Calculated properties

Within DFT (r2SCAN), C at the coincidence-site interface joining Ir(111) to TiN(001) (Γ = 1/1.02 atoms/nm², 16:11 interface supercell, twisted by 4.3°, TiN lattice strained 3.6% and 0.3%) (remark: not checked against measurements; an idealized interface, with no sites tried inside the TiN) is found to have a fracture-surface segregation energy of an interstitial solute relative to bulk Ir, solute on the Ir side (negative if bound) of -2.42 eV.

B at the Σ3 (111)[1-10] symmetric tilt grain boundary in fcc Ir (one solute atom per 0.77 nm²) was studied in DFT (r2SCAN) (remark: not checked against measurements), where its surface segregation energy from an interstitial site in bulk Ir, solute at its most stable site on either fracture surface (negative if bound) equals -1.35 eV.

B at the Ir/β-Si₃N₄ coincidence phase boundary, (111) plane of Ir against (0001) plane of β-Si₃N₄ (Γ = 1/1.60 atoms/nm², 25:3 interface supercell, twisted by 30°, Si₃N₄ lattice strained 3.2% and 3.2%) was studied in DFT (r2SCAN) (remark: not checked against measurements; an idealized interface, with no sites tried inside the Si3N4; the fracture surfaces are metastable; may not be fully relaxed; includes a transfer of charge that parted faces wouldn't have), where its interstitial-solute segregation energy to the Si₃N₄ fracture surface from bulk iridium (negative for favorable segregation) equals -1.17 eV.

Within DFT (r2SCAN), N at the Ir/TaN coincidence phase boundary, (111) plane of Ir against the Ta-terminated (0001) plane of WC-type TaN (Γ = 1/1.02 atoms/nm², 16:13 interface supercell, twisted by 13.9°, TaN lattice strained 2.7% and 2.7%) (remark: not checked against measurements; an idealized interface, with no sites tried inside the TaN; the host has moments that may be an artifact; the conductor would break within itself first) is found to have an interstitial-solute segregation energy to the TaN fracture surface from bulk iridium (negative for favorable segregation) of -5.88 eV.